First-principles data

At the rev-vdW-DF2//r²SCAN+rVV10 level, the reaction NH3(g) → N(surface) + 3/2 H2(g) on initially bare Al(111), after adsorbing 1.2 N per nm² (0.83 nm² cell) (remark: r2SCAN+rVV10 missed its lab check; a rebuilt layer, which a real surface needn't reach) shows a coverage-averaged reaction energy, 0 → this coverage of -0.40 eV. At the (RPA+rSE)@PBEsol//r²SCAN+rVV10 level, the reaction HF(g) → HF(surface, split or whole) on restructured clean m-HfO2(001) after adsorption of 5.7 HF molecules per nm² (periodic surface cell, 1.05 nm² in area) (remark: not checked against measurements; a rebuilt layer, which a real surface needn't reach; rSE may overbind here) shows a coverage-averaged reaction energy, 0 → this coverage of -2.27 eV.